{"compound": "Li4MgAl", "space_group": "P3m1", "method": "r2SCAN+rVV10", "formation energy [eV atom⁻¹]": -0.08}
{"compound": "ReC4O4Cl", "space_group": "P21/c", "method": "HSE06 hybrid DFT", "calculated minimum direct band gap [eV]": 3.79, "bandgap calculated with spin–orbit coupling (SOC) [eV]": 3.66}
{"compound": "ScZn15Ge16P32", "space_group": "I-4", "method": "r2SCAN meta-GGA", "calculated E_g [eV]": 0.00}
{"compound": "BaSi", "space_group": "Cmcm", "method": "r2SCAN+rVV10", "density [g cm⁻³]": 4.42, "ΔE vs. competing phases [meV atom⁻¹]": -28, "atomization energy per atom [eV atom⁻¹]": 4.07, "DOS(E_F) [per eV per atom]": 0.25, "experiment": "density = 4.433 g/cm³ (X-ray)"}
{"compound": "Y7HfPd8Bi8", "space_group": "F-43m", "method": "r2SCAN meta-GGA", "formation energy [eV atom⁻¹]": -0.97}
{"compound": "LiVSiO4", "space_group": "Cmcm", "method": "r2SCAN+U", "remark": "the crystal is unstable", "energy cost of O2 loss [eV per molecule]": 7.36}
{"compound": "wurtzite-stannite Cu2MgSiS4", "method": "HSE06 hybrid DFT", "p-type Fermi surface complexity factor calculated with the HSE06 hybrid functional": 1.3, "HSE06 hole effective mass along the lightest direction [m_e]": 0.54, "largest principal hole effective mass (HSE06) [m_e]": 2.87, "minimum same-k energy spacing between the topmost valence band and the next near the valence band maximum in HSE06 [eV]": 0.13, "assured hole complexity factor calculated with the HSE06 hybrid functional": 1.3, "assured hole density-of-states effective mass (HSE06) [m_e]": 1.34}
{"compound": "YSc3O6", "space_group": "P2_1/m", "system": "Mg at an interstitial site (Mg_{i})", "method": "the study of a defect (r2SCAN, against HSE06's band edges)", "formation energy of the defect with the Fermi level at mid-gap, under growth conditions that favour it [eV]": -1.11, "energy to form the interstitial from its elemental reservoir at a mid-gap Fermi level [eV]": -1.11}